Simulation summary

Calculations on the (110) surface of Ba2EuReO6 (Fm-3m) (ending in 2 O over Ba2EuReO2) with r2SCAN yield a direction-averaged surface stress (tensile positive) of 0.3 N/m.
With r2SCAN, we obtain for the (100) surface of Heusler LaAg2In (terminated by half a plane of Ag over LaIn) a direction-averaged surface stress (tensile positive) of 1.1 N/m.
With r2SCAN, we obtain for the (110) surface of orthorhombic Ag3PS4 (silver thiophosphate) (Pmn21) (terminated by Ag over AgS2) a direction-averaged surface stress (tensile positive) of -0.6 N/m.
With r²SCAN+rVV10, we obtain for the (10-10) surface of hexagonal LiClO4·3H2O (P63mc) (terminated by half a plane of Li over 2 H) a direction-averaged surface stress (tensile positive) of 0.0 N/m.
Calculations on the (110) surface of FeSe2 (Pa-3) (ending in half a plane of Se over FeSe and Se) with r2SCAN yield a direction-averaged surface stress (tensile positive) of 0.3 N/m.
With r²SCAN+U, we obtain for the (11-20) surface of rhombohedral La7Mo7O30 (R-3) (terminated by O over O and La) a direction-averaged surface stress (tensile positive) of 1.0 N/m.
With r2SCAN, we obtain for the (001) surface of triclinic RbC2N7O6 (P-1) (terminated by O over N) a direction-averaged surface stress (tensile positive) of 0.1 N/m.
With r2SCAN, we obtain for the (0001) surface of rhombohedral BaCu2Si (R-3m) (terminated by half a plane of Ba over Cu) a direction-averaged surface stress (tensile positive) of 0.9 N/m.
With r²SCAN+rVV10, we obtain for the (10-10) surface of La2PdAs2 (P63/mmc) (ending in As (out of La2As) over 2 La (out of La2As) and Pd2As2) a direction-averaged surface stress (tensile positive) of 0.9 N/m.
With r2SCAN, we obtain for the (100) surface of clinocervantite (antimony tetroxide) (terminated by half a plane of Sb over O) a direction-averaged surface stress (tensile positive) of -1.6 N/m.
Calculations on the (101) surface of tetragonal Mo3P (trimolybdenum phosphide) (I-42m) (terminated by half a plane of P over Mo) with r2SCAN yield a direction-averaged surface stress (tensile positive) of 2.6 N/m.
With r2SCAN, we obtain for the (010) surface of orthorhombic CaLa3O4Se3 (Amm2) (terminated by CaLa3O4Se3 over CaLa3O4Se3) a direction-averaged surface stress (tensile positive) of -0.7 N/m.
Calculations on the (101) surface of tetragonal BaAg2As2 (I4/mmm) (terminated by As over Ag) with r2SCAN yield a direction-averaged surface stress (tensile positive) of 1.0 N/m.
Calculations on the (110) surface of monoclinic Y5Ir2 (C2/c) (terminated by Y over Ir) with r2SCAN yield a direction-averaged surface stress (tensile positive) of 0.5 N/m.
Calculations on the (110) surface of cubic ScAu (Pm-3m) (terminated by ScAu over ScAu) with r2SCAN yield a direction-averaged surface stress (tensile positive) of 2.1 N/m.
Calculations on the (001) surface of triclinic potassium gadolinium molybdate (terminated by K over O) with r2SCAN yield a direction-averaged surface stress (tensile positive) of 0.3 N/m.
Calculations on the (001) surface of YIrSi2 (Immm) (ending in half a plane of Y over 2 Si) with r2SCAN yield a direction-averaged surface stress (tensile positive) of -0.8 N/m.
With r2SCAN, we obtain for the (001) surface of MgSe2 (Pnnm) (ending in MgSe2 over MgSe2) a direction-averaged surface stress (tensile positive) of 0.5 N/m.
With r2SCAN, we obtain for the (101) surface of tetragonal ZrTi2Ga4 (I4/mmm) (terminated by 2 Ga over Ti) a direction-averaged surface stress (tensile positive) of 1.6 N/m.
With r2SCAN, we obtain for the (100) surface of cubic Co2GaAl (Fm-3m) (terminated by half a plane of GaAl over 2 Co) a direction-averaged surface stress (tensile positive) of 2.5 N/m.
Calculations on the (010) surface of Zr6O2N (Pnnm) (ending in Zr over 2 Zr) with r2SCAN yield a direction-averaged surface stress (tensile positive) of 1.0 N/m.
Calculations on the (100) surface of monoclinic Hg2SnS2Br2 (P21/c) (terminated by Br over Hg) with r²SCAN+rVV10 yield a direction-averaged surface stress (tensile positive) of 0.4 N/m.
Calculations on the (001) surface of LaMg4Pd (Pmma) (ending in La over 2 Mg) with r2SCAN yield a direction-averaged surface stress (tensile positive) of 1.2 N/m.
Calculations on the (001) surface of BaNi2P2 (I4/mmm) (ending in half a plane of Ba over P) with r2SCAN yield a direction-averaged surface stress (tensile positive) of 1.0 N/m.